Relaxed structures from a DFT study of these cases:
- interstitial B in RuSi (Pm-3m)
- off-center B on Si's site in RuSi (Pm-3m)
- interstitial B next to a vacancy of Ru in RuSi (Pm-3m)

They can include metastable forms and reference structures, such as a clean host or a free molecule. Learned potentials proposed many of the starting structures, and made any amorphous part.

A periodic cell (BRu108Si108), relaxed in r2SCAN:
217
Lattice="8.7415 8.7415 8.7415 -8.7415 8.7415 -8.7415 -8.7415 -8.7415 8.7415" pbc="T T T"
Ru -8.741 8.695 -5.781
Si -7.277 7.281 -4.367
Si -7.26 10.198 -4.35
Ru -14.564 2.915 -2.914
Ru -2.919 2.915 -2.914
Ru -8.741 5.828 -2.915
Ru -5.829 5.829 -2.915
Ru -2.912 5.827 -2.913
Ru -5.823 8.74 -2.914
Ru -2.908 8.741 -2.909
Ru -5.823 11.657 -2.914
Ru -2.908 11.656 -2.909
Si -13.087 4.388 -1.474
Si -10.191 4.374 -1.461
Si -7.292 4.374 -1.461
Si -4.396 4.388 -1.474
Si -1.464 4.374 -1.46
Si -7.286 7.289 -1.456
Si -4.371 7.288 -1.454
Si -1.455 7.285 -1.453
Si -4.367 10.198 -1.452
Si -1.454 10.198 -1.451
Si -4.371 13.109 -1.454
Si -1.455 13.112 -1.453
Ru -14.536 2.931 -0.017
Ru -11.641 2.918 -0.004
Ru -8.741 2.916 -0.002
Ru -5.842 2.918 -0.004
Ru -2.947 2.931 -0.017
Ru -8.741 5.831 0
Ru -5.833 5.832 0
Ru -2.919 5.828 -0.001
Ru 0 5.831 0.002
Ru -5.828 8.743 0
Ru -2.914 8.742 0.001
Ru 0 8.742 0.002
Ru -2.914 11.655 0.001
Ru 0 11.654 0.002
Ru 0 14.566 0.002
Si -15.623 1.457 1.457
Si -13.023 1.457 1.457
Si -10.183 1.457 1.457
Si -7.3 1.457 1.457
Si -4.46 1.457 1.457
Si -1.86 1.457 1.457
B 0 1.457 1.457
Si -13.089 4.387 1.457
Si -10.191 4.376 1.457
Si -7.292 4.376 1.457
Si -4.394 4.387 1.457
Si -1.482 4.391 1.457
Si -7.287 7.29 1.457
Si -4.374 7.29 1.457
Si -1.457 7.286 1.457
Si 1.457 7.286 1.457
Si -4.371 10.198 1.457
Si -1.457 10.198 1.457
Si 1.457 10.198 1.457
Si -1.457 13.111 1.457
Si 1.457 13.111 1.457
Ru -14.564 -2.914 2.915
Ru -2.919 -2.914 2.915
Ru -14.536 -0.017 2.931
Ru -11.641 -0.004 2.918
Ru -8.741 -0.002 2.916
Ru -5.842 -0.004 2.918
Ru -2.947 -0.017 2.931
Ru -14.536 2.931 2.931
Ru -11.641 2.918 2.918
Ru -8.741 2.916 2.916
Ru -5.842 2.918 2.918
Ru -2.947 2.931 2.931
Ru -8.741 5.831 2.914
Ru -5.833 5.832 2.914
Ru -2.919 5.828 2.915
Ru 0 5.831 2.912
Ru -5.828 8.743 2.914
Ru -2.914 8.742 2.912
Ru 0 8.742 2.912
Ru 2.914 8.742 2.912
Ru -2.914 11.655 2.912
Ru 0 11.654 2.912
Ru 2.914 11.655 2.912
Ru 0 14.566 2.912
Ru 0 2.96 2.96
Si -13.087 -1.474 4.388
Si -10.191 -1.461 4.374
Si -7.292 -1.461 4.374
Si -4.396 -1.474 4.388
Si -1.464 -1.46 4.374
Si -13.089 1.457 4.387
Si -10.191 1.457 4.376
Si -7.292 1.457 4.376
Si -4.394 1.457 4.387
Si -1.482 1.457 4.391
Si -13.087 4.388 4.388
Si -10.191 4.374 4.374
Si -7.292 4.374 4.374
Si -4.396 4.388 4.388
Si -1.464 4.374 4.374
Si 1.464 4.374 4.374
Si -7.286 7.289 4.37
Si -4.371 7.288 4.367
Si -1.455 7.285 4.367
Si 1.455 7.285 4.367
Si -4.367 10.198 4.366
Si -1.454 10.198 4.365
Si 1.454 10.198 4.365
Si 4.367 10.198 4.366
Si -4.371 13.109 4.367
Si -1.455 13.112 4.367
Si 1.455 13.112 4.367
Ru -8.741 -2.915 5.828
Ru -5.829 -2.915 5.829
Ru -2.912 -2.913 5.827
Ru -8.741 0 5.831
Ru -5.833 0 5.832
Ru -2.919 -0.001 5.828
Ru 0 0.002 5.831
Ru -8.741 2.914 5.831
Ru -5.833 2.914 5.832
Ru -2.919 2.915 5.828
Ru 0 2.912 5.831
Ru -8.741 5.828 5.828
Ru -5.829 5.829 5.829
Ru -2.912 5.827 5.827
Ru 0 5.827 5.827
Ru 2.912 5.827 5.827
Ru 5.829 5.829 5.829
Ru -5.823 8.74 5.827
Ru -2.908 8.741 5.823
Ru 0 8.742 5.825
Ru 2.908 8.741 5.823
Ru 5.823 8.74 5.827
Ru -2.908 11.656 5.823
Ru 0 11.655 5.825
Ru 2.908 11.656 5.823
Si -7.277 -4.367 7.281
Si -7.286 -1.456 7.289
Si -4.371 -1.454 7.288
Si -1.455 -1.453 7.285
Si -7.287 1.457 7.29
Si -4.374 1.457 7.29
Si -1.457 1.457 7.286
Si 1.457 1.457 7.286
Si -7.286 4.37 7.289
Si -4.371 4.367 7.288
Si -1.455 4.367 7.285
Si 1.455 4.367 7.285
Si -7.277 7.281 7.281
Si -4.346 7.267 7.267
Si -1.449 7.281 7.281
Si 1.449 7.281 7.281
Si 4.346 7.267 7.267
Si 7.277 7.281 7.281
Si -7.26 10.198 7.264
Si -4.348 10.198 7.269
Si -1.449 10.198 7.28
Si 1.449 10.198 7.28
Si 4.348 10.198 7.269
Si 7.26 10.198 7.264
Ru -8.741 -5.781 8.695
Ru -5.823 -2.914 8.74
Ru -2.908 -2.909 8.741
Ru -5.828 0 8.743
Ru -2.914 0.001 8.742
Ru 0 0.002 8.742
Ru -5.828 2.914 8.743
Ru -2.914 2.912 8.742
Ru 0 2.912 8.742
Ru 2.914 2.912 8.742
Ru -5.823 5.827 8.74
Ru -2.908 5.823 8.741
Ru 0 5.825 8.742
Ru 2.908 5.823 8.741
Ru 5.823 5.827 8.74
Ru -8.741 8.695 8.695
Ru -5.795 8.725 8.725
Ru -2.9 8.738 8.738
Ru 0 8.74 8.74
Ru 2.9 8.738 8.738
Ru 5.795 8.725 8.725
Si -7.26 -4.35 10.198
Si -4.367 -1.452 10.198
Si -1.454 -1.451 10.198
Si -4.371 1.457 10.198
Si -1.457 1.457 10.198
Si 1.457 1.457 10.198
Si -4.367 4.366 10.198
Si -1.454 4.365 10.198
Si 1.454 4.365 10.198
Si 4.367 4.366 10.198
Si -7.26 7.264 10.198
Si -4.348 7.269 10.198
Si -1.449 7.28 10.198
Si 1.449 7.28 10.198
Si 4.348 7.269 10.198
Si 7.26 7.264 10.198
Ru -5.823 -2.914 11.657
Ru -2.908 -2.909 11.656
Ru -2.914 0.001 11.655
Ru 0 0.002 11.654
Ru -2.914 2.912 11.655
Ru 0 2.912 11.654
Ru 2.914 2.912 11.655
Ru -2.908 5.823 11.656
Ru 0 5.825 11.655
Ru 2.908 5.823 11.656
Si -4.371 -1.454 13.109
Si -1.455 -1.453 13.112
Si -1.457 1.457 13.111
Si 1.457 1.457 13.111
Si -4.371 4.367 13.109
Si -1.455 4.367 13.112
Si 1.455 4.367 13.112
Ru 0 0.002 14.566
Ru 0 2.912 14.566

A periodic cell (BRu108Si107), relaxed in r2SCAN:
216
Lattice="8.7415 8.7415 8.7415 -8.7415 8.7415 -8.7415 -8.7415 -8.7415 8.7415" pbc="T T T"
Si -10.19 7.284 -7.285
Si -7.285 7.357 -7.285
Ru -8.766 8.706 -5.803
Ru -5.803 8.706 -5.803
Ru -5.836 11.632 -5.836
Si -10.195 4.373 -4.374
Si -4.374 4.373 -4.374
Si -10.178 7.3 -4.391
Si -7.285 7.284 -4.38
Si -4.391 7.3 -4.391
Si -7.285 10.157 -4.41
Si -4.381 10.191 -4.381
Ru -11.656 2.912 -2.913
Ru -8.742 2.913 -2.912
Ru -5.827 2.913 -2.912
Ru -2.913 2.912 -2.913
Ru -8.741 5.828 -2.914
Ru -5.828 5.828 -2.914
Ru -2.916 5.828 -2.916
Ru -5.829 8.743 -2.899
Ru -2.915 8.741 -2.915
Ru -2.914 11.653 -2.914
Si -10.201 1.458 -1.455
Si -7.285 1.458 -1.455
Si -4.368 1.458 -1.455
Si -10.201 4.37 -1.456
Si -7.285 4.373 -1.459
Si -4.369 4.37 -1.456
Si -1.463 4.379 -1.463
Si -7.285 7.286 -1.457
Si -4.373 7.286 -1.46
Si -1.464 7.29 -1.464
Si -4.373 10.199 -1.46
Si -1.459 10.199 -1.459
Si -1.454 13.114 -1.454
Si -13.122 1.45 -1.447
Si -1.447 1.45 -1.447
Si -1.436 16.042 -1.436
Ru -11.641 0.002 0.002
Ru -8.738 0.001 0
Ru -5.832 0.001 0
Ru -2.929 0.002 0.002
Ru -14.578 2.89 0.009
Ru -11.666 2.914 0.001
Ru -8.744 2.915 0.001
Ru -5.825 2.915 0.001
Ru -2.904 2.914 0.001
Ru 0.009 2.89 0.009
Ru -8.742 5.828 0.001
Ru -5.827 5.828 0.001
Ru -2.913 5.829 0
Ru -0.001 5.823 -0.001
Ru -5.828 8.743 0.004
Ru -2.914 8.741 0
Ru -0.001 8.734 -0.001
Ru -0.001 11.642 -0.001
Ru -2.915 11.654 0
Ru 0.003 14.55 0.003
Ru -0.025 17.447 -0.025
Si -13.121 -1.458 1.457
Si -10.199 -1.456 1.457
Si -7.285 -1.455 1.457
Si -4.371 -1.456 1.457
Si -13.151 1.416 1.457
Si -1.418 1.416 1.457
Si -10.205 1.459 1.457
Si -7.285 1.457 1.457
Si -4.364 1.459 1.457
B 1.457 2.284 1.457
Si -13.105 4.37 1.457
Si -10.201 4.37 1.457
Si -7.285 4.373 1.457
Si -4.368 4.37 1.457
Si -1.465 4.37 1.457
Si 1.457 4.468 1.457
Si -7.285 7.287 1.457
Si -4.374 7.288 1.457
Si -1.461 7.287 1.457
Si 1.457 7.299 1.457
Si -4.372 10.2 1.457
Si -1.458 10.197 1.457
Si 1.457 10.197 1.457
Si -1.454 13.111 1.457
Si 1.457 13.114 1.457
Ru -11.655 -2.914 2.914
Ru -8.741 -2.914 2.915
Ru -5.828 -2.914 2.915
Ru -2.914 -2.914 2.914
Ru -11.641 0.002 2.912
Ru -8.738 0.001 2.914
Ru -5.832 0.001 2.914
Ru -2.929 0.002 2.912
Ru -11.666 2.914 2.913
Ru -8.744 2.915 2.913
Ru -5.825 2.915 2.913
Ru -2.904 2.914 2.913
Ru 0.009 2.89 2.905
Ru -8.742 5.828 2.913
Ru -5.827 5.828 2.913
Ru -2.913 5.829 2.914
Ru -0.001 5.823 2.914
Ru 2.914 5.823 2.914
Ru -5.828 8.743 2.91
Ru -2.914 8.741 2.914
Ru -0.001 8.734 2.915
Ru 2.915 8.734 2.915
Ru -0.001 11.642 2.914
Ru 2.914 11.642 2.914
Ru -2.915 11.654 2.914
Ru 0.003 14.55 2.911
Ru 2.911 14.55 2.911
Si -10.198 -4.372 4.373
Si -7.285 -4.372 4.373
Si -4.371 -4.372 4.373
Si -10.202 -1.456 4.368
Si -7.285 -1.454 4.368
Si -4.367 -1.456 4.368
Si -1.447 1.45 4.361
Si -10.201 1.458 4.368
Si -7.285 1.458 4.369
Si -4.368 1.458 4.368
Si -10.201 4.37 4.37
Si -7.285 4.373 4.373
Si -4.369 4.37 4.37
Si -1.463 4.379 4.377
Si 1.457 4.37 4.378
Si 4.377 4.379 4.377
Si -7.285 7.286 4.371
Si -4.373 7.286 4.374
Si -1.464 7.29 4.378
Si 1.457 7.287 4.375
Si 4.378 7.29 4.378
Si -4.373 10.199 4.373
Si -1.459 10.199 4.373
Si 1.457 10.197 4.372
Si 4.373 10.199 4.373
Si 1.457 13.111 4.368
Ru -8.741 -5.828 5.838
Ru -5.828 -5.828 5.838
Ru -8.742 -2.912 5.829
Ru -5.828 -2.912 5.829
Ru -2.912 -2.913 5.826
Ru -8.741 0 5.827
Ru -5.828 0 5.827
Ru -2.912 0 5.826
Ru 0.002 0.002 5.842
Ru -8.742 2.913 5.826
Ru -5.827 2.913 5.826
Ru -2.913 2.912 5.827
Ru 0.001 2.914 5.817
Ru 2.913 2.914 5.817
Ru -8.741 5.828 5.828
Ru -5.828 5.828 5.828
Ru -2.916 5.828 5.83
Ru 0 5.829 5.826
Ru 2.914 5.829 5.826
Ru 5.83 5.828 5.83
Ru -5.829 8.743 5.813
Ru -2.915 8.741 5.829
Ru 0 8.741 5.828
Ru 2.914 8.741 5.828
Ru 5.829 8.741 5.829
Si -7.285 -4.371 7.277
Si -4.364 -4.362 7.278
Si -7.285 -1.455 7.281
Si -4.364 -1.452 7.278
Si -1.454 -1.456 7.281
Si -7.285 1.455 7.283
Si -4.369 1.458 7.282
Si -1.455 1.458 7.282
Si 1.457 1.459 7.278
Si -7.285 4.369 7.287
Si -4.374 4.373 7.287
Si -1.456 4.37 7.282
Si 1.457 4.37 7.282
Si 4.37 4.37 7.282
Si -7.285 7.284 7.293
Si -4.391 7.3 7.305
Si -1.46 7.286 7.287
Si 1.457 7.288 7.288
Si 4.374 7.286 7.287
Si -7.285 10.157 7.324
Ru -5.827 -2.919 8.741
Ru -2.915 -2.912 8.741
Ru -5.827 -0.008 8.741
Ru -2.914 0 8.741
Ru 0 0.001 8.745
Ru -5.827 2.901 8.741
Ru -2.912 2.913 8.741
Ru 0.001 2.915 8.739
Ru 2.913 2.915 8.739
Ru -5.831 5.808 8.744
Ru -2.914 5.828 8.742
Ru 0.001 5.828 8.741
Ru 2.913 5.828 8.741
Ru 5.828 5.828 8.742
Ru -5.803 8.706 8.717
Si -4.367 -1.455 10.198
Si -1.454 -1.454 10.198
Si -4.369 1.455 10.198
Si -1.455 1.458 10.198
Si 1.457 1.457 10.198
Si -4.373 4.369 10.198
Si -1.459 4.373 10.198
Si 1.457 4.373 10.198
Si 4.373 4.373 10.198
Ru -2.915 -2.912 11.655
Ru -2.914 0 11.655
Ru 0 0.001 11.651
Ru -2.912 2.913 11.656
Ru 0.001 2.915 11.658
Ru 2.913 2.915 11.658
Si -1.454 -1.456 13.116
Si -1.455 1.458 13.115
Si 1.457 1.459 13.119
Ru 0.002 0.002 14.554

A periodic cell (BRu107Si108), relaxed in r2SCAN:
216
Lattice="8.7415 8.7415 8.7415 -8.7415 8.7415 -8.7415 -8.7415 -8.7415 8.7415" pbc="T T T"
Si -7.319 7.319 -6.9
Ru -11.649 5.828 -5.825
Ru -8.756 5.812 -5.788
Ru -5.824 5.824 -5.801
Ru -5.812 8.756 -5.788
Ru -5.828 11.649 -5.825
Si -7.287 4.361 -4.352
Si -4.361 7.287 -4.352
Si -4.35 4.35 -4.341
Si -10.216 4.357 -4.348
Si -7.286 7.286 -4.284
Si -4.357 10.216 -4.348
Ru -11.655 2.913 -2.911
Ru -8.741 2.91 -2.908
Ru -5.828 2.909 -2.908
Ru -8.746 5.823 -2.896
Ru -5.823 5.823 -2.9
Ru -2.909 5.828 -2.908
Ru -5.823 8.746 -2.896
Ru -2.91 8.741 -2.908
Ru -2.913 11.655 -2.911
Si -10.202 4.367 -1.449
Si -7.281 4.365 -1.45
Si -4.354 4.354 -1.444
Si -7.285 7.285 -1.442
Si -4.365 7.281 -1.45
Si -4.367 10.202 -1.449
Ru -14.516 0.036 0
Ru -11.642 0.003 0
Ru -8.732 -0.001 0
Ru -5.813 -0.001 0
Ru -11.65 2.915 0
Ru -8.735 2.911 0
Ru -5.82 2.909 0
Ru -2.9 2.9 0
Ru -8.743 5.826 0
Ru -5.823 5.823 0
Ru -2.909 5.82 0
Ru 0.001 5.813 0
Ru -5.826 8.743 0
Ru -2.911 8.735 0
Ru 0.001 8.732 0
Ru -2.915 11.65 0
Ru -0.003 11.642 0
Ru -0.036 14.516 0
Si -1.398 -1.397 1.426
Si -1.348 1.348 1.374
Si 1.397 1.398 1.426
Si -10.202 4.367 1.449
Si -7.281 4.365 1.45
Si -4.354 4.354 1.444
Si -7.285 7.285 1.442
Si -4.365 7.281 1.45
Si -4.367 10.202 1.449
Si -13.106 -1.456 1.478
Si -10.199 -1.455 1.458
Si -7.281 -1.456 1.457
Si -4.359 -1.462 1.463
Si -13.119 1.457 1.459
Si -10.198 1.454 1.456
Si -7.279 1.451 1.454
Si -4.353 1.453 1.459
Si -1.453 4.353 1.459
Si 1.462 4.359 1.463
Si -1.451 7.279 1.454
Si 1.456 7.281 1.457
Si -1.454 10.198 1.456
Si 1.455 10.199 1.458
Si -1.457 13.119 1.459
Si 1.456 13.106 1.478
Ru -11.66 -2.913 2.918
Ru -8.743 -2.911 2.915
Ru -5.828 -2.913 2.914
Ru -11.656 0.002 2.919
Ru -8.742 0 2.914
Ru -5.83 -0.002 2.913
Ru -2.92 -0.001 2.922
Ru -11.655 2.913 2.911
Ru -8.741 2.91 2.908
Ru -5.828 2.909 2.908
Ru -2.908 2.908 2.911
Ru 0.001 2.92 2.922
Ru -8.746 5.823 2.896
Ru -5.823 5.823 2.9
Ru -2.909 5.828 2.908
Ru 0.002 5.83 2.913
Ru 2.913 5.828 2.914
Ru -5.823 8.746 2.896
Ru -2.91 8.741 2.908
Ru 0 8.742 2.914
Ru 2.911 8.743 2.915
Ru -2.913 11.655 2.911
Ru -0.002 11.656 2.919
Ru 2.913 11.66 2.918
Ru -0.03 0.03 2.992
Si -4.35 4.35 4.341
Si -10.216 4.357 4.348
Si -7.286 7.286 4.284
Si -4.357 10.216 4.348
Si -10.193 -4.373 4.377
Si -7.289 -4.373 4.375
Si -4.374 -4.367 4.371
Si -10.195 -1.458 4.374
Si -7.284 -1.458 4.371
Si -4.368 -1.452 4.366
Si -1.479 -1.459 4.395
Si -10.196 1.455 4.371
Si -7.284 1.454 4.368
Si -4.368 1.451 4.364
Si -1.481 1.481 4.394
Si 1.459 1.479 4.395
Si -7.287 4.361 4.352
Si -1.451 4.368 4.364
Si 1.452 4.368 4.366
Si 4.367 4.374 4.371
Si -4.361 7.287 4.352
Si -1.454 7.284 4.368
Si 1.458 7.284 4.371
Si 4.373 7.289 4.375
Si -1.455 10.196 4.371
Si 1.458 10.195 4.374
Si 4.373 10.193 4.377
Ru -8.739 -2.911 5.828
Ru -5.828 -2.913 5.827
Ru -2.919 -2.914 5.835
Ru -8.741 0 5.828
Ru -5.831 0.002 5.827
Ru -2.923 0.002 5.836
Ru -8.744 2.914 5.822
Ru -5.828 2.918 5.823
Ru -2.917 2.917 5.833
Ru -0.002 2.923 5.836
Ru 2.914 2.919 5.835
Ru -11.649 5.828 5.825
Ru -8.756 5.812 5.788
Ru -5.824 5.824 5.801
Ru -2.918 5.828 5.823
Ru -0.002 5.831 5.827
Ru 2.913 5.828 5.827
Ru -2.914 8.744 5.822
Ru 0 8.741 5.828
Ru 2.911 8.739 5.828
Ru -5.812 8.756 5.788
Ru -5.828 11.649 5.825
Ru -0.006 0.006 5.86
Si -7.319 7.319 6.9
Si -10.195 -4.388 7.282
Si -7.279 -4.382 7.278
Si -4.382 -4.379 7.29
Si -10.192 -1.463 7.288
Si -7.286 -1.461 7.285
Si -4.378 -1.457 7.287
Si -1.462 -1.455 7.293
Si -10.195 1.456 7.285
Si -7.287 1.458 7.283
Si -4.378 1.46 7.286
Si -1.463 1.463 7.293
Si 1.455 1.462 7.293
Si -10.199 4.378 7.282
Si -7.285 4.364 7.263
Si -4.38 4.38 7.284
Si -1.46 4.378 7.286
Si 1.457 4.378 7.287
Si 4.379 4.382 7.29
Si -4.364 7.285 7.263
Si -1.458 7.287 7.283
Si 1.461 7.286 7.285
Si 4.382 7.279 7.278
Si -4.378 10.199 7.282
Si -1.456 10.195 7.285
Si 1.463 10.192 7.288
Si 4.388 10.195 7.282
Ru -8.727 -5.858 8.741
Ru -5.823 -5.821 8.741
Ru -5.83 -2.91 8.741
Ru -2.918 -2.912 8.741
Ru -5.833 0.002 8.741
Ru -2.92 0.002 8.741
Ru -0.003 0.003 8.741
Ru -5.832 2.915 8.741
Ru -2.919 2.919 8.741
Ru -0.002 2.92 8.741
Ru 2.912 2.918 8.741
Ru -5.801 5.801 8.741
Ru -2.915 5.832 8.741
Ru -0.002 5.833 8.741
Ru 2.91 5.83 8.741
Ru 5.821 5.823 8.741
B -7.392 7.392 8.741
Ru 5.858 8.727 8.741
Si -4.382 -4.379 10.192
Si -4.378 -1.457 10.196
Si -1.462 -1.455 10.19
Si -4.378 1.46 10.197
Si -1.463 1.463 10.19
Si 1.455 1.462 10.19
Si -4.38 4.38 10.199
Si -1.46 4.378 10.197
Si 1.457 4.378 10.196
Si 4.379 4.382 10.192
Ru -2.919 -2.914 11.648
Ru -2.923 0.002 11.647
Ru -0.006 0.006 11.623
Ru -2.917 2.917 11.65
Ru -0.002 2.923 11.647
Ru 2.914 2.919 11.648
Si -1.479 -1.459 13.088
Si -1.481 1.481 13.089
Si 1.459 1.479 13.088
Ru -0.03 0.03 14.491
Ru -2.92 -0.001 14.561
Ru -2.908 2.908 14.572
Ru 0.001 2.92 14.561
Si -1.398 -1.397 16.057
Si -1.348 1.348 16.109
Si 1.397 1.398 16.057

A periodic cell (BRu107Si108), relaxed in r2SCAN:
216
Lattice="8.7415 8.7415 8.7415 -8.7415 8.7415 -8.7415 -8.7415 -8.7415 8.7415" pbc="T T T"
Ru -8.736 5.842 -5.838
Ru -5.819 5.819 -5.81
Ru -5.842 8.736 -5.838
Si -7.283 4.373 -4.374
Si -7.3 7.3 -4.386
Si -4.373 7.283 -4.374
Ru -8.737 2.92 -2.917
Ru -5.824 2.914 -2.911
Ru -2.908 2.908 -2.898
Ru -8.744 5.835 -2.929
Ru -5.83 5.83 -2.914
Ru -2.914 5.824 -2.911
Ru -5.835 8.744 -2.929
Ru -2.92 8.737 -2.917
Si -7.279 1.461 -1.456
Si -4.361 1.462 -1.454
Si -10.201 4.371 -1.463
Si -7.289 4.375 -1.462
Si -4.382 4.382 -1.461
Si -1.462 4.361 -1.454
Si -7.287 7.287 -1.467
Si -4.375 7.289 -1.462
Si -1.461 7.279 -1.456
Si -4.371 10.201 -1.463
Ru -8.717 0.002 0.002
Ru -5.795 0.006 0.006
Ru -2.85 0.042 0.042
Ru -0.042 2.85 0.042
Ru -11.665 2.913 -0.008
Ru -8.75 2.915 -0.004
Ru -5.839 2.92 0.002
Ru -2.942 2.942 0.021
Ru -8.748 5.83 -0.019
Ru -5.835 5.835 -0.009
Ru -2.92 5.839 0.002
Ru -0.006 5.795 0.006
Ru -5.83 8.748 -0.019
Ru -2.915 8.75 -0.004
Ru -0.002 8.717 0.002
Ru -2.913 11.665 -0.008
B -0.465 0.465 0.465
Si -16.039 1.415 1.415
Si -13.12 1.443 1.443
Si -1.443 13.12 1.443
Si -1.415 16.039 1.415
Si -7.279 -1.456 1.461
Si -4.361 -1.454 1.462
Si -10.203 1.452 1.452
Si -7.29 1.462 1.462
Si -4.393 1.467 1.467
Si -13.115 4.365 1.455
Si -10.201 4.37 1.455
Si -7.292 4.374 1.453
Si -4.392 4.392 1.461
Si -1.467 4.393 1.467
Si 1.454 4.361 1.462
Si -10.199 7.281 1.452
Si -7.288 7.288 1.454
Si -4.374 7.292 1.453
Si -1.462 7.29 1.462
Si 1.456 7.279 1.461
Si -7.281 10.199 1.452
Si -4.37 10.201 1.455
Si -1.452 10.203 1.452
Si -4.365 13.115 1.455
Si -1.613 1.613 1.613
Ru -0.042 0.042 2.85
Ru -8.737 -2.917 2.92
Ru -5.824 -2.911 2.914
Ru -2.908 -2.898 2.908
Ru -11.665 -0.008 2.913
Ru -8.75 -0.004 2.915
Ru -5.839 0.002 2.92
Ru -2.942 0.021 2.942
Ru -11.664 2.906 2.906
Ru -8.753 2.91 2.91
Ru -5.846 2.919 2.919
Ru -0.021 2.942 2.942
Ru 2.898 2.908 2.908
Ru -11.659 5.82 2.91
Ru -8.742 5.828 2.889
Ru -5.837 5.837 2.895
Ru -2.919 5.846 2.919
Ru -0.002 5.839 2.92
Ru 2.911 5.824 2.914
Ru -8.739 8.739 2.89
Ru -5.828 8.742 2.889
Ru 0.004 8.75 2.915
Ru 2.917 8.737 2.92
Ru -2.91 8.753 2.91
Ru -5.82 11.659 2.91
Ru -2.906 11.664 2.906
Ru 0.008 11.665 2.913
Ru -2.962 2.962 2.962
Si -7.283 -4.374 4.373
Si -10.201 -1.463 4.371
Si -7.289 -1.462 4.375
Si -4.382 -1.461 4.382
Si -1.462 -1.454 4.361
Si -13.115 1.455 4.365
Si -10.201 1.455 4.37
Si -7.292 1.453 4.374
Si -4.392 1.461 4.392
Si -1.467 1.467 4.393
Si 1.454 1.462 4.361
Si -13.121 4.358 4.358
Si -10.182 4.378 4.378
Si -7.289 4.37 4.37
Si -4.412 4.412 4.412
Si -1.461 4.392 4.392
Si 1.461 4.382 4.382
Si -10.179 7.277 4.362
Si -7.267 7.267 4.432
Si -4.37 7.289 4.37
Si -1.453 7.292 4.374
Si 1.462 7.289 4.375
Si 4.374 7.283 4.373
Si -7.277 10.179 4.362
Si -4.378 10.182 4.378
Si -1.455 10.201 4.37
Si 1.463 10.201 4.371
Si -4.358 13.121 4.358
Si -1.455 13.115 4.365
Ru -8.736 -5.838 5.842
Ru -5.819 -5.81 5.819
Ru -8.744 -2.929 5.835
Ru -5.83 -2.914 5.83
Ru -2.914 -2.911 5.824
Ru -8.748 -0.019 5.83
Ru -5.835 -0.009 5.835
Ru -2.92 0.002 5.839
Ru -0.006 0.006 5.795
Ru -11.659 2.91 5.82
Ru -8.742 2.889 5.828
Ru -5.837 2.895 5.837
Ru -2.919 2.919 5.846
Ru -0.002 2.92 5.839
Ru 2.911 2.914 5.824
Ru -8.759 5.781 5.781
Ru -5.795 5.795 5.795
Ru -2.895 5.837 5.837
Ru 0.009 5.835 5.835
Ru 2.914 5.83 5.83
Ru 5.81 5.819 5.819
Ru -8.725 8.725 5.795
Ru -2.889 8.742 5.828
Ru 0.019 8.748 5.83
Ru 2.929 8.744 5.835
Ru 5.838 8.736 5.842
Ru -5.781 8.759 5.781
Ru -2.91 11.659 5.82
Si -10.23 7.212 7.212
Si -7.212 10.23 7.212
Si -7.3 -4.386 7.3
Si -4.373 -4.374 7.283
Si -7.287 -1.467 7.287
Si -4.375 -1.462 7.289
Si -1.461 -1.456 7.279
Si -10.199 1.452 7.281
Si -7.288 1.454 7.288
Si -4.374 1.453 7.292
Si -1.462 1.462 7.29
Si 1.456 1.461 7.279
Si -10.179 4.362 7.277
Si -7.267 4.432 7.267
Si -4.37 4.37 7.289
Si -1.453 4.374 7.292
Si 1.462 4.375 7.289
Si 4.374 4.373 7.283
Si -4.432 7.267 7.267
Si -1.454 7.288 7.288
Si 1.467 7.287 7.287
Si 4.386 7.3 7.3
Si -4.362 10.179 7.277
Si -1.452 10.199 7.281
Si -8.052 8.052 8.052
Ru -5.842 -5.838 8.736
Ru -5.835 -2.929 8.744
Ru -2.92 -2.917 8.737
Ru -5.83 -0.019 8.748
Ru -2.915 -0.004 8.75
Ru -0.002 0.002 8.717
Ru -8.739 2.89 8.739
Ru -5.828 2.889 8.742
Ru 0.004 2.915 8.75
Ru 2.917 2.92 8.737
Ru -8.725 5.795 8.725
Ru -2.889 5.828 8.742
Ru 0.019 5.83 8.748
Ru 2.929 5.835 8.744
Ru 5.838 5.842 8.736
Ru -5.795 8.725 8.725
Ru -2.89 8.739 8.739
Ru -2.91 2.91 8.753
Ru -5.781 5.781 8.759
Si -4.371 -1.463 10.201
Si -7.281 1.452 10.199
Si -4.37 1.455 10.201
Si -1.452 1.452 10.203
Si -7.277 4.362 10.179
Si -4.378 4.378 10.182
Si -1.455 4.37 10.201
Si 1.463 4.371 10.201
Si -7.212 7.212 10.23
Si -4.362 7.277 10.179
Si -1.452 7.281 10.199
Ru -2.913 -0.008 11.665
Ru -5.82 2.91 11.659
Ru -2.906 2.906 11.664
Ru 0.008 2.913 11.665
Ru -2.91 5.82 11.659
Si -1.443 1.443 13.12
Si -4.365 1.455 13.115
Si -4.358 4.358 13.121
Si -1.455 4.365 13.115
Si -1.415 1.415 16.039
